| Formula | Space group | Theory | Effective mass of electrons [m0] |
|---|---|---|---|
| tetragonal K2CaYbSb2 | P-4m2, no. 115 | r²SCAN+rVV10 | 0.67 |
| trigonal NaTlAg2Te2 | P-3m1, no. 164 | r²SCAN+rVV10 | 0.11 |